Calculated properties

1. Ti4SiC2S (P-6m2), neutral silicon-site vacancy (VSi), 32-atom host supercell: optB88-vdW density of states within about 0.4 eV of the Fermi energy 0.445 states/eV per atom